DFT results

1. an SnS-type monolayer of SnSe, at -4% biaxial strain, in a form with no polar shift, on the polar form's lattice: HSE06 on r²SCAN+rVV10 geometries (remark: not checked against measurements) energy relative to the polar form 21.21 meV per 4-atom cell
2. Al(CH3)2* + MoO2Cl2* → Al(CH3)2Cl* + MoO2Cl* on Mo(111): optB88-vdW//rev-vdW-DF2 (remark: this method puts whole depositions too far uphill) reaction energy (each species adsorbed separately) -0.62 eV
3. non-crystalline SiCN hydrogenated to 39 at.% H (cell formula Si36N22C28H54), one H2O molecule, at one cell's lowest site, centred 1.84 Å from the nearest atom of the undisturbed glass, closest contact O to H 1.83 Å, at rest: r²SCAN+rVV10 (remark: the glass is a bond-switching model; for the intact gas, which may also react with the glass) Bader charge of the molecule -0.03 e, longest bond length in the molecule 0.984 Å, largest displacement of an atom of the glass 0.17 Å, strain energy of the glass 0.06 eV
4. amorphous phase of In-Ga-Zn-O with 3:1:2 cation stoichiometry, O atom (bonded to 3 In and 1 Zn; 3.71 Å from the defect) at an O vacancy holding two H (charge +2; as one H on metal and a hydroxyl; the missing O was bonded to 4 In; nearest metals In at 2.0 Å, In at 2.2 Å, In at 2.3 Å, In at 2.5 Å and Ga at 3.5 Å): r2SCAN (remark: such values missed their lab check; a learned potential made the glass; includes a lasting rearrangement of the glass) quadrupole coupling C_Q of ¹⁷O -1.66 MHz, field-gradient asymmetry η 0.72
5. B/P co-doped amorphous silica (3 B and 2 P per 14 Si, Si28B6P4O75 supercell), reaction P=O + H2O → P(OH)-OH of one molecule with one P=O bond, at one 1.46 Å bond picked for a low transition state, with the attacked P bonded to 4 O, and the double bond's O to 1 P, before the molecule comes: r²SCAN+rVV10 (remark: the glass is a bond-switching model) Bader charge of the attacked P 3.74 e, Bader charge of the double bond's O -1.46 e
6. amorphous indium zinc oxide with an atomic In:Zn ratio of 2:1, O atom (bonded to 4 In; 3.89 Å from the defect) at an O vacancy (charge 0; the missing O was bonded to 3 In; nearest metals In at 1.7 Å, In at 1.8 Å, In at 2.8 Å, In at 3.3 Å and In at 3.7 Å): LAK on r²SCAN geometries (remark: such values missed their lab check; a learned potential made the glass) quadrupole coupling C_Q of ¹⁷O -2.89 MHz
7. beta-Si3N4, native Si interstitial (Si_i), net spin 0 μB at charge 0 and 1 μB at charge -1: r2SCAN (remark: the spin is unsure; a lower electronic state was found; one vibration describes it poorly; such values missed their lab check) Huang Rhys factor (charge 0, from the geometry of charge -1) 32, effective phonon energy (charge 0, along the 0/-1 configuration coordinate) 34 meV, Huang Rhys factor (charge -1, from the geometry of charge 0) 44, effective phonon energy (charge -1, along the 0/-1 configuration coordinate) 29 meV, emission width at 0 K (hole capture at charge -1) 0.42 eV
8. α-MoSi2 [No. 139]: RPBE (remark: not checked against measurements) squared Drude plasma energy (along a) 4.48 eV², squared Drude plasma energy (along c) 6.93 eV²
9. bismuth-doped Hf0.5Zr0.5O2 in the polar Pca2_1 phase, Bi on 18.8% of cation sites with compensating V_O on 4.69% of O sites, stress-free, one quasi-random Hf13Zr13Bi6O61 cell, single domain, axis 1 the long one and 3 along the polarization as counted from fluorite: PBEsol (remark: not checked against measurements; the polar phase is strongly distorted) piezoelectric constant d33,f of a clamped film (along c) -0.45 pm/V
10. SrTiO3 (perovskite, 4 f.u. cell, 1 Ba in place of Sr), (001) film at +2% biaxial strain, space group Pm: LDA (remark: not checked against measurements; functionals give different space groups; for one orientation of the dopants) strain energy relative to the stress-free cell 36.9 meV per formula unit, mean in-plane stress (positive if tensile) 4.7 GPa
11. bare TiN(100), reaction EtSH → SEt* + H* (by S-H scission, on the surface's metal atoms; EtSH = ethanethiol), 1.16 nm² cell, gas at 10 Pa: transition-state theory on r²SCAN+rVV10 (remark: this method missed its lab check on sticking probabilities; a structure isn't fully relaxed; assumes that the H is carried off) log10 of the net rate per site in s⁻¹, ignoring competing reactions (150 °C) 4.1, log10 of the net rate per site in s⁻¹, ignoring competing reactions (250 °C) 3.5, log10 of the net rate per site in s⁻¹, ignoring competing reactions (350 °C) 3.1, log10 of the net rate per site in s⁻¹, ignoring competing reactions (450 °C) 2.9
12. regular Si-N bond near the interface of nitrided SiO2 on 4H-SiC(11-20), 0.8 Å into the 4H-SiC from interface 1, total charge 0, reaction: Si-N + H2 → Si-H + H-N: r²SCAN + transition-state theory with a kT/h prefactor (remark: one path at one site in one model; not checked against measurements) log10 of the zero-point-corrected forward rate per second (at 125 °C) -14.1, log10 of the zero-point-corrected forward rate per second (at 400 °C) -2.8, log10 of the zero-point-corrected reverse rate per second (at 125 °C) 3.0, log10 of the zero-point-corrected reverse rate per second (at 400 °C) 7.3
13. monoclinic HfO2 [No. 14], native O interstitial (O_i), net spin 0 μB at charge 0 and 1 μB at charge -1: HSE06 (remark: a lower electronic state was found; one charge is never the lowest (negative U); one vibration describes it poorly; such values missed their lab check) Huang Rhys factor (charge 0, from the geometry of charge -1) 78, effective phonon energy (charge 0, along the 0/-1 configuration coordinate) 35 meV, effective phonon energy (charge -1, along the 0/-1 configuration coordinate) 26 meV
14. orthorhombic NiSi [No. 62], freestanding 0.84-nm-thick (001)-oriented thin film, 12 atomic layers, both faces Si-terminated and cut 0.59 Å above the next Ni layer, 300 K, current along [010]: PBEsol on rescaled r²SCAN geometries (remark: not checked against measurements; a slightly lower magnetic state may exist) ballistic conductance per width 6.83 G₀/nm, ballistic conductance per cross-sectional area 0.635 ×10¹⁵ S/m², ratio to the bulk's ballistic conductance per area 1.10, ratio to the bulk's conductivity (at the same constant relaxation time) 0.816
15. amorphous phase of In-Ga-Zn-O with 3:1:1 cation stoichiometry, O atom (bonded to 3 In and 1 Zn; 3.25 Å from the defect) at an O vacancy (charge +2; the missing O was bonded to 2 In and 2 Zn; nearest metals In at 2.2 Å, In at 2.3 Å, Zn at 2.4 Å, Zn at 2.8 Å and Zn at 3.0 Å): LAK on r²SCAN geometries (remark: such values missed their lab check; a learned potential made the glass) quadrupole coupling C_Q of ¹⁷O 3.24 MHz
16. wurtzite GaN with 16.7% In on the cation sublattice, (0001) film at 0% biaxial strain, one quasi-random Ga40In8N48 cell, single domain: r2SCAN (remark: not checked against measurements) elastic constant C11 329 GPa, elastic constant C12 128 GPa, elastic constant C13 96 GPa, elastic constant C33 358 GPa, elastic constant C44 87 GPa
17. gaseous Te(NMe2), name: (dimethylamido)tellurium: ωB97M-V//ωB97X-D3(BJ) Te 5p share of the extra electron's orbital in the relaxed anion 85 %, N 2p share of the extra electron's orbital in the relaxed anion 10 %, root-mean-square radius of the extra electron's orbital in the relaxed anion 1.9 Å
18. gaseous ZrCl2(OH)2, name: dichlorodihydroxozirconium: r²SCAN-D4//ωB97X-D3(BJ) (remark: not checked against measurements) vertical ionization energy 10.64 eV, adiabatic ionization energy 10.32 eV, adiabatic electron affinity 0.51 eV, anion vertical detachment energy 1.62 eV
19. cyclo[CH(SiCl3)CHCHCHCH]* ⟶ cyclo[CH(SiCl2)CHCHCHCH]* + Cl* on NiSi2(111) with Si termination: harmonic transition-state theory on r²SCAN+rVV10//rev-vdW-DF2 (remark: the same calculation in rev-vdW-DF2 missed its lab check on barriers) log10 of the forward rate constant in s⁻¹ (200 °C) -3.9, log10 of the forward rate constant in s⁻¹ (300 °C) -1.0, log10 of the forward rate constant in s⁻¹ (400 °C) 1.1, log10 of the backward rate constant in s⁻¹ (300 °C, per site at unit coverages) -8.1, log10 of the reaction probability per collision from the gas (300 °C) -6.1
20. the gas-phase dissociative electron attachment e⁻ + MoCp2Br2 → MoCpBr2 + Cp⁻: B2GP-PLYP-D3(BJ)//ωB97X-D3(BJ) (remark: not checked against measurements) thermochemical threshold energy at 0 K 1.42 eV
21. orthorhombic Al6Re [No. 63], Al-on-Re antisite (Al_Re): r²SCAN + defect scattering theory (remark: not checked against measurements; only the initial slope, as a whole at.% may add far less; may not be converged with the cell's size) residual resistivity in the dilute limit (averaged over directions) 148 μΩ cm per at.%, residual resistivity in the dilute limit (along a) 247 μΩ cm per at.%, residual resistivity in the dilute limit (along b) 90.1 μΩ cm per at.%, residual resistivity in the dilute limit (along c) 107 μΩ cm per at.%
22. HfO2 (Pbcn, SG 60) with indium at 18.8% of cation sites, charge neutrality being kept by oxygen vacancies at 4.69% of oxygen sites, stress-free, one quasi-random Hf26In6O61 cell: r²SCAN+rVV10 volume per cation site 36.44 Å³
23. clean Ru(0001) surface, reaction [C4H9S]* + Ru(dmbd)(CO)3 → [C4H9S]Ru(dmbd)(CO)2* + CO (Ru(dmbd)(CO)3 = tricarbonyl(2,3-dimethylbutadiene)ruthenium) at a full inhibitor layer of butanethiol (bound by BuSH → C4H9S* + ½ H2; 5.7 per nm²), 1.57 nm² cell: rev-vdW-DF2//r²SCAN+rVV10 (remark: not checked against measurements; from a constrained structure, not a true saddle) transition-state energy (relative to the separated reactants) 6.34 eV, activation barrier (from the adsorbed state) 6.73 eV
24. rhombohedral Al5Mo [No. 167], Al-on-Mo antisite (Al_Mo): r2SCAN relaxation volume (192-site supercell) 5.7 Å³, distance from the defect atom to the nearest Al atom 2.73 Å